low-density a-InGaZnO4 (ρ = 5.53 g/cm³), O atom (bonded to 2 In and 1 Zn; to 3 In and 1 Zn without the defect; 2.26 Å from the defect) at an O vacancy (charge 0; the missing O was bonded to 3 In and 1 Ga; nearest metals In at 2.2 Å, Ga at 2.2 Å, In at 2.4 Å, In at 2.8 Å and In at 3.0 Å) / HSE06 on r2SCAN geometries (remark: such values missed their lab check; a learned potential made the glass; the sign means little, as η is near 1) / nuclear quadrupole coupling constant C_Q of ¹⁷O: 4.68 MHz